Computed values

compound  space group  system  theory  cutoff frequency for 50% of the phonon heat transport [1/cm]  cutoff frequency for 90% of the phonon heat transport [1/cm]
monoclinic V3OF5  C2/m  absolute temperature 300 K  r²SCAN+U  86  208
rhombohedral calcium metastannate (CaSnO3)  R-3  absolute temperature 600 K  r²SCAN  68  207
orthorhombic Ca3Se2S  Immm  absolute temperature 600 K  r²SCAN+rVV10  70  136
InGeTe3  P-31m  at 600 K  r²SCAN+rVV10  28  56